formula	symmetry	theory	ρ_calc [g/cm3]	decomposition energy ΔE_d (compound minus competing phases) [meV atom⁻¹]
PtCOCl2	No. 14	r²SCAN+D4	4.15	73